r2SCAN gives Mo3B (P-4m2) an enthalpy of formation of -0.3 eV per atom.
optB86b-vdW predicts that hafnium tritelluride (P21/m) has an enthalpy of formation of -0.6 eV per atom.
r2SCAN predicts that V5Ta4B8 (I4/m) has an enthalpy of formation of -0.8 eV per atom.
r2SCAN+U gives GaFe2O4 (P41) an enthalpy of formation of -1.8 eV per atom.